DFT results

Formula  Symmetry  System  Functional  Result
NaAgClBr  R3m  +1% biaxial strain in the (0001) plane  HSE06@PBE  calculated energy band gap 3.5 eV
ordered Hf$_{0.5}$Zr$_{0.5}$O$_{2}$  No. 88  (001) biaxial strain, ε = +2%  r²SCAN  CBM effective mass 0.86 m0
In$_{3}$Ga$_{2}$AlSb$_{6}$  No. 5  -  HSEsol  calculated energy band gap 0.6 eV
NbReS$_{2}$Se$_{2}$  No. 160  -  vdW-DF-cx  calculated energy band gap 0.0 eV